| Crystal | Space group | System | Method | Result |
|---|---|---|---|---|
| orthorhombic CaZnOS | Pnma | - | r²SCAN | root-mean-square displacement of Ca along one axis at 298 K 0.091 Å; root-mean-square displacement of Zn along one axis at 298 K 0.093 Å; root-mean-square displacement of O along one axis at 298 K 0.089 Å; root-mean-square displacement of S along one axis at 298 K 0.088 Å |
| orthorhombic Mg₃MoN₄ | Pmn2₁ | - | r²SCAN | maximum e_33 over all directions 1.34 C/m2; longitudinal piezoelectric d constant maximised over direction 15.5 pC/N; maximum piezoelectric strain constant in shear 17.2 pC/N; absolute value of the hydrostatic piezoelectric modulus d_h 3.8 pC/N; effective g_33 along the optimum direction 126 mV m/N; max. coupling kt² 10.7 % |
| rhombohedral CoAuS₂ | R3̄m | evaluated at temperature T = 300 K | r²SCAN | phononic part of the thermal conductivity for heat flow along the crystallographic a axis 36 W m⁻¹ K⁻¹; phonon thermal conductivity along b 36 W m⁻¹ K⁻¹; κ_L,c 30 W m⁻¹ K⁻¹ |
| rhombohedral LiHoS₂ | R3̄m | holes | HSE | absolute Seebeck coefficient S(T = 900 K) at doping level N = 1e+18 cm⁻³ 714 uV/K; absolute Seebeck coefficient S(T = 900 K) at doping level N = 1e+19 cm⁻³ 516 uV/K; absolute Seebeck coefficient S(T = 900 K) at doping level N = 1e+20 cm⁻³ 320 uV/K; absolute Seebeck coefficient S(T = 900 K) at doping level N = 1e+21 cm⁻³ 151 uV/K |
| Ba3B2N4 | P212121 | at 300 K | r²SCAN | median mean free path of heat-carrying phonons 12 nm; median v_g (heat carriers) 1.7 km s⁻¹; median lifetime of heat-carrying phonons 6.5 ps |
| trigonal La₂CF₂ | P3̄m1 | - | r²SCAN | highest LO frequency of the IR-active modes 503 cm-1 |
| cubic Cu₇Ag | Fm3̄m | Ag 3d level, reference: silver, in space group 225 | r²SCAN | binding energy below the Fermi energy 368.68 eV; XPS binding energy shift 0.38 eV; initial-state term of the binding energy shift ΔE_B 0.57 eV; relaxation contribution to the binding energy shift -0.19 eV |
| CaAl2Si2-type BaCd₂As₂ | - | - | r2SCAN and r2SCAN+rVV10 | highest LO frequency of the IR-active modes 194 cm-1 |